Calculations on vanadium hopping between interstitial positions in niobium diboride (No. 191) with r2SCAN meta-GGA yield a Bader charge of V (at the transition state) of 0.57 e, a magnetic moment of V (at the transition state) of 0 μB, a relaxation volume (at the transition state) of 19.7 Å³, a shortest V-B distance (at the transition state) of 2.00 Å and a shortest V-Nb distance (at the transition state) of 2.08 Å.
With r2SCAN meta-GGA, we obtain for V migration by the interstitial mechanism in TiAlN2 (I41/amd) (an ordered alloy) a Bader charge of V (in the lowest state) of 1.16 e, a magnetic moment of V (in the lowest state) of 0.38 μB, a relaxation volume (in the lowest state) of 20.6 Å³, a shortest V-N distance (in the lowest state) of 1.95 Å, a shortest V-Al distance (in the lowest state) of 2.22 Å and a shortest V-Ti distance (in the lowest state) of 2.38 Å.
With r2SCAN meta-GGA, we obtain for V migration by the vacancy mechanism in W (Pm-3n) (on W's site, paired with a vacancy of W) a Bader charge of V (in the lowest state) of 0.91 e, a magnetic moment of V (in the lowest state) of 0 μB, a relaxation volume (in the lowest state) of -8.9 Å³ and a shortest V-W distance (in the lowest state) of 2.47 Å.
Calculations on vanadium substituting for aluminum in Ni2Al3 (No. 164) (the lowest of the inequivalent sites) with r2SCAN meta-GGA yield a Bader charge of V of 1.07 e, a magnetic moment of V of 1.11 μB, a relaxation volume of 1.1 Å³, a shortest V-Ni distance of 2.41 Å and a shortest V-Al distance of 2.88 Å.